Computed values

r²SCAN+D3(BJ) run on cubic caesium lead fluoride (space group Pm3̄m) finished: electron effective mass = 0.42 m_0
GLLB-SC run on MgZn₂Se₃ (space group Imm2), ε_[001] = +1.5%, uniaxial finished: electron effective mass = 0.16 m_0
DFT (PBEsol) run on In4AlP5 (space group Cm) finished: electron effective mass = 0.08 m_0
DFT (PBEsol) run on ferroelectric orthorhombic hafnium(IV) oxide, (001) in-plane biaxial strain of +1% finished: electron effective mass = 1.79 m_0
DFT (PBEsol) run on MgCdZnS3 (space group P3m1) finished: electron effective mass = 0.17 m_0
DFT (PBE) run on c-boron nitride, under 6 GPa pressure finished: electron effective mass = 0.39 m_0
DFT (PBEsol) run on NiWO₄ (nickel tungsten oxide) (space group P2/c), ε = +1.5% along [001], all other strain components zero finished: electron effective mass = 0.86 m_0
DFT (PBE) run on NaCl-type strontium monotelluride, +1.6% biaxial (001) strain at constant perpendicular cell length (remark: doubtful) finished: electron effective mass = 0.33 m_0
WC run on ordered ZnS₀.₅Se₀.₅ (space group P4̄m2), (110) in-plane biaxial strain of +1.5% finished: electron effective mass = 0.11 m_0
optB88-vdW run on Sr₂IrVO₆ (space group I4/m) (remark: doubtful: the gap is so narrow that the bands may be inverted) finished: electron effective mass = 0.53 m_0
AM05 run on GaVC₂ (space group R3m), keeping the AlVC₂ lattice finished: electron effective mass = 0.56 m_0
DFT (PBEsol) run on HfSn3O8 (space group I-42m), at 2.5 GPa finished: electron effective mass = 0.23 m_0
PW91 run on GaS (gallium monosulfide), ultrathin sheet finished: electron effective mass = 0.22 m_0
GLLB-SC run on MgZn₅O₆ (space group P3m1), (101̄0) in-plane biaxial strain of +1.6% finished: electron effective mass = 0.27 m_0
DFT (PBEsol) run on Li₃PO₄ (lithium orthophosphate) (space group Pnma) finished: electron effective mass = 0.62 m_0
GLLB-SC run on ZnSiO₃ (zinc metasilicate) (space group C2/m), ε_[010] = -0.75%, uniaxial finished: electron effective mass = 0.39 m_0
DFT (PBE) run on ordered Sn₀.₂Si₀.₈C (space group R3m) finished: electron effective mass = 0.37 m_0
BLYP run on BaCd2PAs (space group P4mm) finished: electron effective mass = 0.21 m_0
DFT (PBEsol) run on Al₆N₅P (space group Cm), keeping the Ga₆N₅P lattice (remark: doubtful: the gap is so narrow that the bands may be inverted) finished: electron effective mass = 0.24 m_0
PBE+D3(BJ) run on ordered In₀.₇₅Ga₀.₂₅Se₀.₆₂₅S₀.₃₇₅ (space group P3m1), ε_[11̄00] = -1.5%, uniaxial finished: electron effective mass = 0.10 m_0
DFT (PBE) run on Sb4Ga3BN8 (space group Pm) finished: electron effective mass = 0.72 m_0
PW91 run on ordered GeS₀.₅Se₀.₅ (space group P2₁/m), (001) in-plane biaxial strain of +2.4% finished: electron effective mass = 0.28 m_0
DFT (PBE) run on HfSi₅C₆ (space group P3m1) finished: electron effective mass = 0.90 m_0
DFT (PBE) run on YScO₃ (yttrium orthoscandate) (space group P3m1) finished: electron effective mass = 0.99 m_0
DFT (PBE) run on KHAs2O6 (space group P21/c), +1.2% biaxial strain in the (100) plane finished: electron effective mass = 0.56 m_0
r2SCAN meta-GGA run on Li₂CuW₂O₈ (space group P1̄), ε_[100] = +3%, uniaxial (remark: doubtful) finished: electron effective mass = 1.30 m_0
PW91 run on pyrochlore Lu2Zr2O7 (space group Fd-3m) finished: electron effective mass = 0.57 m_0
r²SCAN+D3(BJ) run on BiSbSeTe2, sheet, -3% biaxial strain in its plane finished: electron effective mass = 0.12 m_0
r2SCAN meta-GGA run on Sc3GaAlN5 (space group I4mm), +1.5% biaxial strain in the (001) plane finished: electron effective mass = 0.30 m_0
revPBE run on Li₂ScAlO₄ (space group P3̄m1) finished: electron effective mass = 0.46 m_0
DFT (PBE) run on Sn3PO4F3 (space group R3), +1.6% uniaxial strain along [1-100] (remark: doubtful) finished: electron effective mass = 0.83 m_0
PBE+D3(BJ) run on KAuF₄ (potassium tetrafluoroaurate(III)) (space group I4/mcm) finished: electron effective mass = 3.12 m_0